When AsPTe3 (#8) is calculated with r2SCAN+D3(BJ) (remark: doubtful: the gap is so narrow that the bands may be inverted), the electron band mass is 0.20 m_0.
When BaHN (#107) is calculated with DFT (PBEsol), the electron band mass is 0.44 m_0.
When CsKCa2P2 (#99) is calculated with DFT (r2SCAN), the electron band mass is 0.32 m_0.
We ran SCAN+rVV10 on Rb2PdSeS (#12) (remark: doubtful) and found that its electron band mass is 0.72 m_0.
We ran r2SCAN+D3(BJ) on SnSi5C6 (#115) (remark: doubtful) and found that its electron band mass is 0.29 m_0.
We ran hybrid DFT (HSE06) on Be2Zn5S5Te2 (#160) and found that its electron band mass is 0.22 m_0.
We ran DFT (r2SCAN) on Ba2CrNbO6 (#225) (remark: not the ground state) and found that its electron band mass is 0.63 m_0.
We ran DFT-LDA on Cs2SeI4 (#139) and found that its electron band mass is 0.41 m_0.
When SrPb2O2Br2 (#12) is calculated with r2SCAN+rVV10, the electron band mass is 0.50 m_0.
We ran DFT (r2SCAN) on K2CdBr4 (#12) and found that its electron band mass is 0.37 m_0.
When Li3Cl2At (#44) is calculated with AM05, the electron band mass is 0.40 m_0.
We ran SG4 on AuAlSSe (#24) and found that its electron band mass is 0.14 m_0.
We ran AM05+U on CdZn3S2Se2 (P3m1) and found that its electron band mass is 0.14 m_0.
When Ba4AsBrCl4 (Cm) is calculated with optB86b-vdW, the electron band mass is 0.50 m_0.
We ran DFT (PBEsol) on Li4Sr3SnSiN6 (Cm) and found that its electron band mass is 0.33 m_0.
When Ag2HgGeS2TeSe (#1) is calculated with hybrid DFT (HSE06), the electron band mass is 0.10 m_0.
When Ag2GaBS4 (#82) is calculated with DFT (r2SCAN), the electron band mass is 0.22 m_0.
We ran DFT (PBEsol) on tristrontium aluminate (#139) and found that its electron band mass is 0.55 m_0.
We ran DFT (PBEsol) on KCdSbBr6 (P312) (remark: doubtful) and found that its electron band mass is 0.95 m_0.
We ran rVV10 on W2SeS2Te (#8) and found that its electron band mass is 0.48 m_0.
When Ir4Sb3AsSe4 (R3) is calculated with DFT (r2SCAN), the electron band mass is 0.36 m_0.
When CsRbAuBr (#216) is calculated with OFR2, the electron band mass is 0.44 m_0.
When Ag2B2Se3S (#1) is calculated with DFT (r2SCAN), the electron band mass is 0.65 m_0.
When CaTiTeO6 (#149) is calculated with DFT-LDA, the electron band mass is 0.75 m_0.